Within MS2, Ga2PCl (space group P-6m2, No. 187) is found to have a computed smallest direct gap of 1.000 eV.
Within PBE0, SnO (space group Pmn21, No. 31) is found to have a computed smallest direct gap of 3.463 eV. Measurements on SnO (P4/nmm) find a smallest direct gap of 2.27 eV.